Within r2SCAN, NiIr₂Cu (space group P4mm, No. 99) is found to have a formation energy of 0.06 eV atom⁻¹. Within r2SCAN, Sc2VRu5B2 (space group P4/mbm) is found to have a formation energy of -0.62 eV atom⁻¹. Within r2SCAN+rVV10, C16H20Br6N6O2Re (space group P-1) is found to have a formation energy of -0.15 eV atom⁻¹. Within r2SCAN, MgZn₁₁Ga (space group C2/m, No. 12) is found to have a formation energy of 0.02 eV atom⁻¹. Within r2SCAN, SrGeF6 (space group R-3m) is found to have a formation energy of -3.33 eV atom⁻¹. V₆PdSn (space group Pm-3, No. 200) was studied in r2SCAN, where its formation energy equals -0.10 eV atom⁻¹. Rh3CuIn2 (space group P4/mmm) was studied in r2SCAN, where its formation energy equals -0.32 eV atom⁻¹. Within r2SCAN+rVV10, Rb₂CeI₆ (space group P2₁/c, No. 14) is found to have a formation energy of -1.52 eV atom⁻¹.